Computed values

[RPBE] BiIn3Te2(112) surface in No. 139 (remark: perhaps lowered by a distortion): surface energy σ = 0.2 J/m²
[DFT-HSE06] CsLuCdTe3 in No. 63: magnetic moment per atom = 0.0 Bohr magnetons per atom
[r2SCAN+rVV10] Ca3MoO6 in No. 148: calculated band gap = 3.0 eV
[DFT-r2SCAN] Sr23Ca8MoO32 in No. 123: calculated band gap = 0.7 eV
[DFT-r2SCAN] KErTe2 in No. 166 (remark: 4f moments left out): magnetic moment per atom = 0.0 Bohr magnetons per atom
[DFT-r2SCAN] Mo2OsB2 in Pnnm: rigidity modulus = 169 GPa, Young modulus = 435 GPa
[DFT-r2SCAN] ThNi5Si3(010) surface in No. 62, non-spin-polarized: WF = 4.2 eV
[r2SCAN+U] LiNiNbO4 in P4322: volumetric mass density = 4.87 g/cm^3, E_compound − E_competing phases = 45 meV atom⁻¹
[DFT-r2SCAN] TaMoB(041) surface in No. 63: WF = 4.9 eV
[DFT-r2SCAN] Fe3Si2(0001) surface in No. 166: surface energy σ = 1.9 J/m²
[r2SCANh] chalcopyrite CuInS2 in No. 122: calculated band gap = 1.1 eV; vs expt.: band gap = 1.5 eV (chalcopyrite)
[RPBE] Zr2Co2Ga(001) surface in No. 71: RPBE adsorption energy of N = -1.49 eV